Calculated properties

Formula; Space group; Method; Shear modulus [GPa]; Young modulus [GPa]
AgCu2TaTe4; P-42m; r²SCAN+rVV10; 19; 47